We ran r2SCAN on HSE06 geometries on a S substitutional on O next to a W substitutional on Hf in monoclinic HfO₂ (space group P2₁/c) (charge +1, spin 1/2, on the O site with 4 Hf at a mean 2.20 Å, about C1 symmetry, nucleus: O with 1 W at 1.95 Å and 2 Hf at 2.10 Å, 1.95 Å from the atom with the most spin) (remark: in a test radical the isotropic part was over 25% off the all-electron value) and found that its ¹⁷O isotropic hyperfine coupling constant is -2.87 MHz and its anisotropic ¹⁷O hyperfine coupling constant b (A∥ = a + 2b) is -5.15 MHz.
When an In atom (bonded to 6 O; 3.83 Å from the defect) at an O vacancy (charge +2; the missing O was bonded to 1 In and 3 Zn; nearest metals Zn at 1.9 Å, Zn at 2.3 Å, Zn at 2.4 Å, In at 2.5 Å and In at 3.3 Å) in amorphous indium-zinc oxide (2:1 In:Zn) is calculated with LAK on r2SCAN geometries (remark: such values missed their lab check, which had only other elements; a learned potential made the glass; the sign means little, as η is near 1), the quadrupole coupling constant C_Q of ¹¹⁵In is -290 MHz.
We ran LAK on r2SCAN geometries on a Zn atom (bonded to 4 O; 3.14 Å from the defect) at an O vacancy holding two H (charge +2; as one H on metal and a hydroxyl; the missing O was bonded to 1 In and 2 Zn; nearest metals Zn at 1.9 Å, Zn at 2.0 Å, In at 2.2 Å, Zn at 2.7 Å and Zn at 3.1 Å) in amorphous indium gallium zinc oxide with an atomic ratio of In:Ga:Zn = 5:1:6 (remark: such values missed their lab check; a learned potential made the glass) and found that its ⁶⁷Zn quadrupolar coupling constant C_Q is 29.8 MHz.
We ran r2SCAN molecular dynamics on the recoil ejection of Cl from the surface of hydrogen-terminated silicon (100)-(2×1) with singly capped dimer atoms, modified by adding 5.1 × 10¹⁴ cm⁻² of HCl (kick along the outward normal to the Cl atom, which has 1 Cl-Si bond to the surface and is outermost, 1.18 nm² cell at 0 K, one trajectory after a recoil of 4.585 eV, the departing fragment being the kicked atoms with any ligands that hung on them, less any that have broken away) and found that its m_sph of the departing fragment at t = 297.62 fs is 0.11 μB and its m_sph of the departing fragment at t = 471.42 fs is 0.10 μB.
When Gd-doped layered hexagonal GaN (33.3% of cation sites, layers held flat) (clamped to the wurtzite phase's (0001) plane at 0% biaxial strain, one quasi-random Ga32Gd16N48 cell) is calculated with r2SCAN+rVV10, the V per cation is 26.74 Å3, the lattice parameter ratio c/a is 1.565 and the average biaxial film stress σf (compressive negative) is -11.2 GPa.
We ran DD-r2SCAN on an Os substitutional on Zn in ZnO (net spin 2 μB at charge +2 and 3 μB at charge +1, in a metastable form at charge +2) (remark: a lower electronic state was found; the spin is unsure; such values missed their lab check) and found that its E_rel (q = +2, from the q = +1 geometry) is 1.22 eV, its Huang–Rhys factor in charge state +2, starting from the geometry of charge state +1 is 51, its effective phonon frequency ħΩ for charge state +2 in the +2/+1 configuration coordinate diagram is 21 meV, its effective phonon frequency ħΩ for charge state +1 in the +2/+1 configuration coordinate diagram is 23 meV and its full width at half maximum of the emission band at 0 K for hole capture at charge +1 is 0.40 eV.
We ran a collision-limit estimate on ωB97M(2)//PBE0-D3(BJ) on the gas-phase reaction ZrCpCl3 → ZrCpCl2 + Cl (remark: not checked against measurements) and found that its log10 k∞ (s⁻¹), upper bound, 200 °C is -33.8, its log10 k∞ (s⁻¹), upper bound, 300 °C is -25.0 and its log10 k∞ (s⁻¹), upper bound, 400 °C is -18.8.
We ran r2SCAN on Fe migration by the vacancy mechanism in ZrC (space group Fm-3m) (on C's site, paired with a vacancy of C) (remark: not checked against measurements) and found that its vacancy–solute binding energy, positive for attraction is 0.17 eV.